Simulation summary

Calculations on La3Pt2NiSn3 in P-62m with PBEsol yield a lowest optical phonon at the zone centre (negative if imaginary) of 74.33 cm⁻¹.
With PET-MAD-S 1.6 (machine-learned potential), we obtain for GeNbSc in I4/mmm, No. 139 a lowest optical phonon at the zone centre (negative if imaginary) of 113.9 cm⁻¹.
Calculations on Pd5ScZn4 in P4/mmm, No. 123 with PET-OMAD-S (machine-learned potential) yield a lowest optical phonon at the zone centre (negative if imaginary) of 58.10 cm⁻¹.
With PET-OMAD-S (machine-learned potential), we obtain for BiKPb in P6_3mc, No. 186 a lowest optical phonon at the zone centre (negative if imaginary) of 24.05 cm⁻¹.